| Formula | Case | Theory | Remark | Result |
|---|---|---|---|---|
| otherwise clean Si(111)-(2×2) with adatoms | reaction H* + H* → H2(g) (recombinative desorption) at an adatom and the nearest rest atom (Si-H and Si-H), 1.54 nm² supercell | r²SCAN+rVV10 | - | H-H distance at the transition state (a bond that the reaction forms) 0.95 Å; Si-H distance at the transition state (a bond that the reaction breaks, shorter of two) 1.88 Å; Si-H distance at the transition state (a bond that the reaction breaks, longer of two) 1.90 Å; lower bound on the transition state's imaginary frequency 506 cm-1 |
| otherwise clean Si(001)-2×1, with its top layer of Ge | reaction GeH2* → Ge* + H2(g) (elimination from an adsorbed fragment; the group's H leaves with one of its own H atoms) bridging the two atoms of one dimer (Ge and Ge), 2.36 nm² cell | r²SCAN+rVV10 | the surface rearranged as it relaxed | H-H distance at the transition state (a bond that the reaction forms) 1.05 Å; Ge-H distance at the transition state (a bond that the reaction breaks, shorter of two) 1.71 Å; Ge-H distance at the transition state (a bond that the reaction breaks, longer of two) 1.80 Å; lower bound on the transition state's imaginary frequency 860 cm-1 |